Simulation summary

Task: estimate the SevenNet-0 (machine-learned potential) result for a neutral W vacancy (next to 8 W) in ordered W₀.₈₇₅Mo₀.₁₂₅ in #229 (supercell size: 32 atoms, chemical potential limit: W-rich).
Answer: defect formation energy 3.0 eV

Q: What does SOGGA11 give for a neutral Br vacancy (site 6 of 6) in RbAg₃Br₆ in #1 (30-atom cell, μi = μi(pure element)) (remark: doubtful: it includes the strain energy of another functional's geometry)?
A: The defect formation energy is -1.0 eV.

Task: estimate the r2SCAN meta-GGA result for a neutral Co antisite on the Rh site (site 2 of 2) in Rh₂CoAl₄ in #123 (28-atom cell, μi = μi(pure element)).
Answer: defect formation energy 1.3 eV

Task: estimate the r2SCAN+rVV10 result for a neutral Ba vacancy (14-fold site) in Ba5Bi2O2 in P4/mmm (36-atom cell, from the pure elements) (remark: doubtful: it includes the strain energy of another functional's geometry).
Answer: defect formation energy 4.6 eV